Computed values

AuBa2N in R-3m, #166, electron transport by HSE06 with spin–orbit coupling → Seebeck coefficient (1e+18 cm⁻³ doping, 600 K) -528 μV/K, Seebeck coefficient (1e+19 cm⁻³ doping, 600 K) -332 μV/K, Seebeck coefficient (1e+20 cm⁻³ doping, 600 K) -155 μV/K, Seebeck coefficient (1e+21 cm⁻³ doping, 600 K) -55 μV/K
ZnSr2As2 in Cmc21, #36, hole carriers by r2SCAN with spin–orbit coupling (remark: The undoped crystal's own electrons and holes change the coefficient by 10 μV/K or more up to 10¹⁸ per cm³ at 900 K, and the second set's often at heavier doping and lower temperature too. Those values hang on the gap, and on giving electrons and holes the same relaxation time. r2SCAN usually makes a gap too narrow. HSE06 gives these bands a gap of 1.12 eV) → Seebeck coefficient (1e+18 cm⁻³ doping, 600 K) 521 μV/K, Seebeck coefficient (1e+19 cm⁻³ doping, 600 K) 328 μV/K, Seebeck coefficient (1e+20 cm⁻³ doping, 600 K) 164 μV/K, Seebeck coefficient (1e+21 cm⁻³ doping, 600 K) 67 μV/K
LaB2O4Cl in P-1, #2, hole carriers by r2SCAN with spin–orbit coupling → Seebeck coefficient (1e+18 cm⁻³ doping, 600 K) 736 μV/K, Seebeck coefficient (1e+19 cm⁻³ doping, 600 K) 538 μV/K, Seebeck coefficient (1e+20 cm⁻³ doping, 600 K) 339 μV/K, Seebeck coefficient (1e+21 cm⁻³ doping, 600 K) 140 μV/K
ZnHfN2 in I-42d, electrons by HSE06 with spin–orbit coupling → Seebeck coefficient (1e+18 cm⁻³ doping, 600 K) -520 μV/K, Seebeck coefficient (1e+19 cm⁻³ doping, 600 K) -324 μV/K, Seebeck coefficient (1e+20 cm⁻³ doping, 600 K) -145 μV/K
two-layer pseudowollastonite (monocalcium silicate), electron transport by r2SCAN with spin–orbit coupling → Seebeck coefficient (1e+18 cm⁻³ doping, 600 K) -490 μV/K, Seebeck coefficient (1e+19 cm⁻³ doping, 600 K) -294 μV/K, Seebeck coefficient (1e+20 cm⁻³ doping, 600 K) -121 μV/K
ordered Hg0.5Zn0.5Se in P-4m2, #115, hole carriers by r2SCAN with spin–orbit coupling (remark: The undoped crystal's own electrons and holes change the coefficient by 10 μV/K or more up to 10¹⁸ per cm³ at 600 K and up to 10¹⁹ at 900 K, and the second set's often at heavier doping and lower temperature too. Those values, of which some even have their sign reversed, hang on the gap, and on giving electrons and holes the same relaxation time. r2SCAN usually makes a gap too narrow. HSE06 gives these bands a gap of 0.79 eV) → Seebeck coefficient (1e+18 cm⁻³ doping, 600 K) 129 μV/K, Seebeck coefficient (1e+19 cm⁻³ doping, 600 K) 375 μV/K, Seebeck coefficient (1e+20 cm⁻³ doping, 600 K) 210 μV/K, Seebeck coefficient (1e+21 cm⁻³ doping, 600 K) 85 μV/K
Ag2CaSiTe4 in I-42m, #121, hole carriers by r2SCAN with spin–orbit coupling → Seebeck coefficient (1e+18 cm⁻³ doping, 600 K) 611 μV/K, Seebeck coefficient (1e+19 cm⁻³ doping, 600 K) 414 μV/K, Seebeck coefficient (1e+20 cm⁻³ doping, 600 K) 230 μV/K, Seebeck coefficient (1e+21 cm⁻³ doping, 600 K) 95 μV/K
In2Zn3Te6 in R3, #146, hole carriers by HSE06 with spin–orbit coupling → Seebeck coefficient (1e+18 cm⁻³ doping, 600 K) 563 μV/K, Seebeck coefficient (1e+19 cm⁻³ doping, 600 K) 367 μV/K, Seebeck coefficient (1e+20 cm⁻³ doping, 600 K) 181 μV/K, Seebeck coefficient (1e+21 cm⁻³ doping, 600 K) 54 μV/K